DFT results

* tetragonal CoTi₃Cu₄ (space group P4mm, #99): EV93 theoretical bandgap energy 0.00 eV
* monoclinic ZrPt₂Se₆ (space group C2/m, #12), +1.2% biaxial strain in the (001) plane: GW (G0W0 from HSE06) theoretical bandgap energy 1.35 eV
* monoclinic arsenic trichloride (space group P2₁/c, #14), at 8 GPa: evGW0@PBEsol theoretical bandgap energy 4.19 eV
* PN2Cl5 (space group P1): HSE06+D3 theoretical bandgap energy 4.45 eV
* trigonal KNiRhCl₆ (space group P-31c, #163): PBEsol+DMFT theoretical bandgap energy 2.37 eV
* Zr4Au4AlGa3 (space group P-43m), +2% uniaxial strain along [001]: HSE06 theoretical bandgap energy 0.88 eV
* monoclinic PtNb₂S₄Se₂ (space group C2/m, #12), +2.4% biaxial strain in the (010) plane: r2SCAN+SOC theoretical bandgap energy 0.00 eV
* monoclinic Rb₂LaSbTe₃S (space group Pm, #6): AM05 theoretical bandgap energy 1.40 eV